## ordered SnS0.2Te0.8 (space group Imm2, No. 44), +1.5% biaxial strain in the (100) plane
N12 results
strain energy Es: 2.428 meV/atom
⟨σ∥⟩ (tension positive): 0.879 GPa

## Bi2TeO6 (space group Cmce, No. 64), -3% biaxial strain in the (100) plane, other dimensions held
DFT (PBEsol) results
strain energy Es: 24.19 meV/atom
⟨σ∥⟩ (tension positive): -9.749 GPa

## Ba2SnTiO6 (space group Fm-3m, No. 225), -4.5% uniaxial strain along [110], other dimensions held
rigid-ion Morse (force field) results
strain energy Es: 27.51 meV/atom
uniaxial stress (tension positive): -15.43 GPa

## alpha-quartz SiO2 (space group P3221), +3.6% shear strain between [11-20] and [0001]
MACE-MPA-0 (machine-learned potential) results
strain energy Es: 2.829 meV/atom
σ_shear: 1.870 GPa

## AuInGeSe2S2 (space group C2, No. 5), +1.6% uniaxial strain along [100]
PET-OMat-S (machine-learned potential) results
strain energy Es: 1.416 meV/atom
uniaxial stress (tension positive): 1.047 GPa

## In4BAs3Sb2 (space group Cm, No. 8), +2% biaxial strain in the (001) plane
r2SCAN meta-GGA results
strain energy Es: 6.710 meV/atom
⟨σ∥⟩ (tension positive): 1.965 GPa

## WAl8 (space group I4/mmm, No. 139), +2% biaxial strain in the (001) plane
PET-OMat-S (machine-learned potential) results
strain energy Es: 5.743 meV/atom
⟨σ∥⟩ (tension positive): 2.741 GPa

## cubic perovskite SrVO3, +6.75% shear strain between [110] and [001]
DFT (PBEsol) results
remark: doubtful
strain energy Es: 18.67 meV/atom
σ_shear: 8.012 GPa